Ba2MgB2O6 (C2/m), lattice parameters set to Sr2MgB2O6 values by DD-r2SCANH → calculated smallest direct gap 8.801 eV